At the HSE level, MgIn2GeN4 (space group Pmn21) shows a calculated direct band gap of 2.22 eV. According to the RPA on formation and cohesion (on r2SCAN's orbitals), BaZrN2 (space group P4/nmm) has an atomisation energy per atom within the random phase approximation (RPA) of 5.73 eV per atom.